According to r2SCAN, the Pt_Ti defect in barium titanium niobium oxide (Ba2TiNbO6) (space group Fm-3m, #225) (1 out of 4) (remark: doubtful: a missing or small moment may come from starting with too little spin, or none) has a ΔE_sub of 8.09 eV.
At the BEEF-vdW level, the neutral V_Br defect in a sheet of YFBr2 (periodic cell with 36 atoms) shows an electron affinity (EA) of 3.80 eV.
At the r2SCAN+rVV10 level, the neutral V_Al defect in Mg2CoAl3 intermetallic (space group P6_3/mmc, #194) (periodic cell with 36 atoms) shows a DOS within ~0.4 eV of EF of 0.484 states/eV per atom.
At the r2SCAN level, the Pb_Al defect (5-fold site) in barium magnesium aluminum germanide (Ba2MgAl3Ge4) (space group C222, #21) (1 out of 9) shows a cell length a of 6.783 Å, a b-axis lattice constant of 6.797 Å, a c of 10.42 Å, a mean dopant–neighbour distance over the 5 closest atoms of 2.920 Å and a ΔV_atom/V_atom of 2.788 %.
At the SCAN+rVV10 level, the Te_Sb defect in ordered InP0.75Sb0.25 (space group Amm2, #38) (1 out of 4) (remark: doubtful: it includes the strain energy of another functional's geometry) shows a ΔE_sub of 0.23 eV.
According to OFR2, the neutral H_i defect in CsCdN3O6 (space group R3, #146) (pure-element reservoirs, 33-atom supercell) (remark: doubtful: it includes the strain energy of another functional's geometry) has a defect formation enthalpy ΔHf of 0.59 eV.
At the HSE06 level, AlB2-type ScB2 shows a DOS within ~0.2 eV of EF of 0.223 states/eV per atom and a mean carrier speed at the Fermi energy of 7.344 10⁵ m/s.
At the r2SCAN level, the Ga_Sn defect in calcium bismuth tin oxide (CaBi2SnO6) (space group R3, #146) (1 out of 4) shows a cell length a of 5.842 Å, a c of 14.77 Å, a mean dopant–neighbour distance over the 6 closest atoms of 2.039 Å and a ΔV_atom/V_atom of -1.859 %.
According to MACE-MPA-0 (machine-learned potential), the Cd_Cu defect in rubidium copper selenide (RbCu4Se3) (space group P4/mmm, #123) (1 out of 16) has a ΔE_sub of -0.50 eV.
At the HSE06 level, Sn substituting for Al in CuHg2AlTe4 (space group Pmn21) (1 in 4) shows a computed largest gap near EF of 0.447 eV and a computed highest occupied to lowest unoccupied eigenvalue gap of 0.000 eV.
At the r2SCAN+rVV10 level, the (11-20) face of potassium scandium selenide (KScSe2) (space group R-3m, #166) (9.9 Å thick film) shows a specific surface energy of 0.70 J/m².
At the HSE06 level, the Ni_Pt defect in Nb2Mn3Pt intermetallic (space group R-3m, #166) (1 out of 4) shows a ΔE_sub of 0.89 eV.